Task: estimate the DFT-PBE result for L21 InMnNi₂.
Answer: lattice constant a 6.051 Å, density 8.610 g/cm³, mean distance to the nearest neighbour 2.620 Å, shortest distance from In to its first shell of neighbours 2.620 Å and longest distance from In to its first shell of neighbours 2.620 Å
In the lab, it shows a = 6.071 Å (L2_1, X-ray diffraction).

Q: What does PBE+U give for CoCsF₆Y (P2₁/m)?
A: The lattice constant a is 6.985 Å, the lattice constant b is 6.157 Å, the lattice constant c is 7.730 Å and the β of the conventional cell is 114.2 °.